Calculated properties

reaction Rh(CH2CHCHCH2)(Cp)* → Rh(cyclo[CCHCHCHCH])(CH2CHCHCH2)* + H* on Rh(211) by harmonic transition-state theory on optB88-vdW//rev-vdW-DF2 (remark: the same calculation in rev-vdW-DF2 missed its lab check on barriers) → log10 of the forward rate constant in s⁻¹ (200 °C) 7.4, log10 of the forward rate constant in s⁻¹ (300 °C) 8.3, log10 of the forward rate constant in s⁻¹ (400 °C) 9.0, log10 of the backward rate constant in s⁻¹ (300 °C, per site at unit coverages) 0.1, log10 of the reaction probability per collision from the gas (300 °C) 0.0